DFT results

trigonal Mg2Pd2Sc (P-3m1) / r²SCAN / resistivity at 300 K 14.7 μΩ cm
Sc3CoAl3Sn2 (P-62m) / r²SCAN / resistivity at 300 K 27.5 μΩ cm